Computed values

Na2PbAt4 (space group Cmmm) / r²SCAN+rVV10 / electron effective mass 0.35 mₑ
triclinic C12H10Cu3I3N6 (space group P-1, triclinic) / r²SCAN+rVV10 / first-neighbor distance r(N–H) 1.02 angstrom / first-neighbor distance r(C–H) 1.08 angstrom / first-neighbor distance r(C–N) 1.32 angstrom / shortest C–C bond length 1.38 angstrom / first-neighbor distance r(Cu–N) 1.94 angstrom / shortest Cu–Cu bond length 2.50 angstrom
tetragonal ScHfIn (space group I4mm, tetragonal) / r²SCAN / absolute value of the nuclear quadrupole coupling constant of hafnium 1214 MHz / highest nuclear quadrupole resonance frequency of hafnium 260 MHz / principal EFG component V_zz at the In site -8.16 ×10²¹ V/m² / quadrupole asymmetry parameter for indium 0.00 / absolute value of the nuclear quadrupole coupling constant of indium 152 MHz / highest nuclear quadrupole resonance frequency of indium 25.4 MHz
cubic Cs2AgLaBr6 (space group Fm-3m, cubic) / r²SCAN+rVV10 / highest nuclear quadrupole resonance frequency of bromine 34.3 MHz
tetragonal Pu2Ti2O5Se2 (space group I4/mmm, tetragonal) / r²SCAN / DOS at E_F 0.069 per eV per atom
Ba3SnI2 (space group C2/m) / r²SCAN+rVV10 / formation enthalpy -1.45 eV per atom
tetragonal Cs2OsO2F4 (space group I4/mmm, tetragonal) / HSE06 / calculated band gap 3.16 eV
triclinic C16H8S4Se4 (space group P-1, triclinic) / r²SCAN+rVV10 / stiffness coefficient c24 2.2 GPa / stiffness coefficient c25 -1.8 GPa / stiffness coefficient c26 4.9 GPa / stiffness coefficient c34 2.8 GPa / stiffness coefficient c35 1.5 GPa / stiffness coefficient c36 2.8 GPa
Ni2RhPt8 (space group C2/m) / r²SCAN / formation enthalpy -0.06 eV per atom
LaTa2O5N (space group Pc) / r²SCAN / La 5d electron count per atom (filled states) 1.1 / occupied La 5d band center relative to the valence band maximum -3.51 eV / La 4f electron count per atom (filled states) 0.2 / occupied La 4f band center relative to the valence band maximum -2.43 eV / Ta 5d electron count per atom (filled states) 2.4 / occupied Ta 5d band center relative to the valence band maximum -4.11 eV
rhombohedral Sr3Y3MgS8 (space group R-3m, rhombohedral) / r²SCAN+rVV10 / bulk elastic modulus 67 GPa
hexagonal AgF (space group P-6m2, hexagonal) / r²SCAN shifted to the HSE06 gap / static refractive index n(0) 1.94 / ε_inf 3.78 / optical constant n at 589 nm 2.04 / static electronic birefringence 0.009 / birefringence at 589 nm 0.017 / lowest photon energy with direct absorption coefficient α_dir ≥ 1 μm⁻¹ 2.60 eV [expt.: AgF (Fm-3m): refractive index = 1.8 (at 589 nm); AgF (rock salt, Fm-3m): electronic permittivity = 2.9]